Q: What does ωB97M-V/SMD//B3LYP-D4 give for the aqueous cleavage of the Ga-N bond of Ga(OH)2(H2O)-NHGa(OH)2(H2O) (a cluster model of GaN) by NH3 (3 further explicit waters, etchant at 1 mol/L, a path on which the metal first binds the new group) (remark: this method missed its lab check; includes the metal's uptake of water; the metal may hold too few waters; forms with a further bridge, which can be much lower, were left out)?
A: The Gibbs free energy of the intermediate (bond intact, new non-water ligand on the metal) relative to the separated reactants at 25 °C is -20.2 kJ mol⁻¹.